{"formula": "pentatitanium trisilicide", "sg": "I4/mcm", "xc": "r2SCAN meta-GGA", "average Ti Bader charge [e]": 1.07, "average Si Bader charge [e]": -1.78}
{"formula": "TiPtCu4", "sg": "F-43m", "xc": "r2SCAN meta-GGA", "bulk modulus B0 [GPa]": 189}